Formula  Space group  System  Theory  Remark  Result
vanadium indium carbide V$_{5}$InC$_{2}$  Immm  -  vdW-DF2  -  formation energy -0.19 eV atom⁻¹
Y$_{4}$Sb$_{3}$Bi  Pm-3m  neutral interstitial bismuth (Bi$_{i}$), vs. pure elements, 32 atoms/cell  AM05  doubtful: it includes the strain energy of another functional's geometry  formation energy E$_{f}$ 3.41 eV